DFT results

gas-phase reaction ZrF3 → ZrF2 + F / optB88-vdW//PBE0-D3(BJ) (remark: not checked against measurements; a ground state's spin is unsure) / reaction enthalpy Δ$_r$H at T = 298 K: 692.6 kJ/mol
gas-phase reaction SiH2(NEt2)2 + NH3 → SiH2(NH2)(NEt2) + HNEt2 / ωB97M-V//PBE0-D3(BJ) (remark: not checked against measurements) / reaction enthalpy ΔH$_r$ at T = 298 K: 2.1 kJ/mol / reaction free energy at 298 K and 1 bar: -8 kJ/mol / reaction free energy at 500 K and 1 bar: -18 kJ/mol / reaction free energy at 700 K and 1 bar: -27 kJ/mol